An O atom (neighbours Ga at 1.81 Å (which has 4 O), Zn at 1.96 Å (4 O), Zn at 1.96 Å (4 O); 2.81 Å from the defect) at an O vacancy (charge 0; the missing O was bonded to 1 In, 1 Ga and 2 Zn; nearest metals In at 1.7 Å, Ga at 1.7 Å, Zn at 2.4 Å, Zn at 2.8 Å and In at 3.6 Å) in amorphous InGaZnO4 (1 eV broadening, energy scale calibrated to ZnO's measured peak) was studied in r2SCAN with a full core hole (remark: not checked against measurements; a learned potential made the glass), where its O K-edge absorption cross section at the 1st of 5 peaks equals 0.79 Mb, its maximum cross-section σ$_{max}$ of O K-edge absorption peak 2 of 5 equals 0.87 Mb, its O K-edge XANES intensity at the top of peak 3 of 5 (as a cross section) equals 0.72 Mb, its O K-edge XAS intensity at the top of peak 4 of 5 (as a cross section) equals 0.78 Mb and its O K-edge XAS intensity at the top of peak 5 of 5 (as a cross section) equals 0.49 Mb.